crystal, symmetry, system, functional, remark, result
C14 Laves phase Cr₂Ti, -, "palladium atom occupying a chromium lattice site (Pd_Cr) (6-fold site), 1 in every 24 substituted", r2SCAN, -, lattice parameter a 4.812 angstrom; lattice parameter c 7.988 angstrom; average distance from the impurity site to the 6 nearest atoms 2.507 angstrom; atomic volume change ΔΩ/Ω0 0.830 %
Zn6AgTi7O21, P1, close pair, r2SCANh, -, theoretical maximum gap around the Fermi energy 2.489 eV; theoretical E_LUMO − E_HOMO 1.051 eV
RhIr₈, -, "(100)-oriented film, t_film ≈ 8 Å, surface ∥ parent {110}_cubic, outermost Ir → Au", PBEsol, -, average nearest-neighbor distance ⟨dNN⟩ 2.673 angstrom; thickness excluding van der Waals radii 7.047 angstrom; distance from a substituted site to the nearest host atom in the film 2.778 angstrom
Pd₄MnTi₃, P4/mmm, "(110)-oriented surface, 4.4-Å-thick slab", PBEsol, doubtful, work function 4.32 eV
Cu₄Pt₃, C2/m, -, r2SCAN, -, mean density of states in a window of roughly ±0.2 eV centred on EF 0.523 states/eV per atom
Pd13Sn2, P-1, -, PBEsol, -, Debye temperature from elastic constants 288.8 K
Ga₂InZr₂, P4/mbm, "lead atom occupying a gallium lattice site (Pb_Ga), 1 in every 12 substituted", PBEsol, -, substitution energy 1.94 eV
Ru2O5, C2/m, -, BEEF-vdW, -, mean density of states in a window of roughly ±0.2 eV centred on EF 0.420 states/eV per atom
CdAlSbSe, R3m, "(11-20) surface, 15.2 Å film", HSE12s, -, theoretical minimum direct band gap 1.718 eV
Cs2ThI6, P-3m1, "(10-10) surface, 14.5 Å film", HISS+SOC, -, theoretical minimum direct band gap 4.281 eV
GaZn₃Ca, I4mm, -, r2SCAN, -, atomic volume 18.7 Å³/atom
Pt₄Hf₃Si₄, C2/m, "germanium atom occupying a silicon lattice site (Ge_Si) (next to 3 Hf and 6 Pt), 1 in every 12 substituted", r2SCAN, -, mean density of states in a window of roughly ±0.4 eV centred on EF 0.290 states/eV per atom
BaCuZnAl, R3m, "neutral Cu vacancy, 32-atom cell, from the pure elements", HSE06, doubtful: it includes the strain energy of another functional's geometry, E_f 0.81 eV
Pb₂K₂O₃, I2₁3, -, HSE06, -, theoretical maximum gap around the Fermi energy 2.358 eV; theoretical E_LUMO − E_HOMO 2.358 eV
Nb₄Ta₃CN₆, P3m1, -, r2SCAN, -, lattice parameter a 2.960 angstrom; lattice parameter c 20.13 angstrom
RuSbAs, P21/c, "(010) surface, 12.8 Å film", LDA, doubtful: it includes the strain energy of another functional's geometry, specific surface energy 1.51 J/m2
FeMnYSi₂, I4̄m2, "(100)-oriented surface, 7.7-Å-thick slab", PBEsol, -, average nearest-neighbor distance ⟨dNN⟩ 2.415 angstrom; slab thickness between the outermost nuclei 6.011 angstrom; shortest interatomic distance 2.263 angstrom
Fe₂SiGe₇As₃P₅, P1, -, r2SCAN, -, hole effective mass (harmonic mean over directions) 2.263 m_0; median energy of optical excitations 3.583 eV; mixing energy relative to Fe₂Si₈As₃P₅ and Fe₂Ge₈As₃P₅ in the P1 structure 6.784 meV/atom
MgB₄, Pnma, "lead atom occupying a boron lattice site (Pb_B) (4-fold site), 1 in every 32 substituted", HSE06, doubtful: it includes the strain energy of another functional's geometry, substitution energy 6.53 eV
NiMo₃, Pm3̄n, "lead atom occupying a molybdenum lattice site (Pb_Mo), 1 in every 24 substituted", HISS, -, mean density of states in a window of roughly ±0.4 eV centred on EF 0.681 states/eV per atom
W₃TaS₅Te₃, Pm, -, HISS, -, mean density of states in a window of roughly ±0.4 eV centred on EF 0.304 states/eV per atom
GaIr₃Hf₃Ge₂, P6̄2m, "(101̄0)-oriented surface, 5.6-Å-thick slab", PBEsol, -, specific surface energy 2.67 J/m2
ReW₂S₄Se₂, Cm, -, r2SCAN, -, mean density of states in a window of roughly ±0.2 eV centred on EF 0.490 states/eV per atom
InSc₂S, R3̄m, "(112̄0)-oriented surface, 5.3-Å-thick slab", HSE06, -, theoretical bandgap energy 0.00 eV